SrAs2O6 (P-31m), Si substituting for As, 1 in 6
functional: revTPSS
net spin magnetic moment per cell: 1 μ_B
maximum atom-resolved spin moment: 0.109 μ_B

wurtzite AlN (P63mc), (11-20) surface, 9.4 Å film
functional: LAK
remark: doubtful: it includes the strain energy of another functional's geometry
surface formation energy: 2.44 J m⁻²